Computed values

Within r2SCAN molecular dynamics, a recoiling O atom in InGaZnO4 (layered, Ga/Zn-ordered structure, axes b < a < c, bonded to 1 Ga and 3 In, 182-atom cell at 0 K, kicked about 3° off [-100], 28° from pointing at a bonded neighbour, on a line that passes 1.1 Å from the In atom 2.0 Å ahead, one trajectory after a recoil of 22.6 eV) (remark: may be off, as a trajectory didn't conserve energy well) is found to have a kinetic energy of the struck atom (at 27.87 fs) of 1.29 eV, a kinetic energy of the struck atom (at 41.47 fs) of 0.59 eV, a kinetic energy of the struck atom (at 61.81 fs) of 0.08 eV, a kinetic energy of the struck atom (at 94.44 fs) of 0.19 eV, a kinetic energy of the struck atom (at 140.98 fs) of 0.39 eV and a kinetic energy of the struck atom (at 210.35 fs) of 0.03 eV.
Within r2SCAN molecular dynamics, a recoiling F atom in AlF3 (α-AlF3 structure, struck atom bonded to 2 Al, 176-atom cell, T = 0 K, recoil along [0.86 0.14 -1 0.32] (four-index hexagonal axes), 29° off the nearest bond vector, passing 0.9 Å from the Al atom 1.6 Å ahead, one 29.7 eV recoil run) is found to have a kinetic energy of the struck atom (at 3.24 fs) of 25.65 eV, a kinetic energy of the struck atom (at 4.55 fs) of 20.91 eV, a kinetic energy of the struck atom (at 5.93 fs) of 16.18 eV, a kinetic energy of the struck atom (at 9.13 fs) of 12.32 eV, a kinetic energy of the struck atom (at 14.03 fs) of 9.31 eV and a kinetic energy of the struck atom (at 20.87 fs) of 7.43 eV.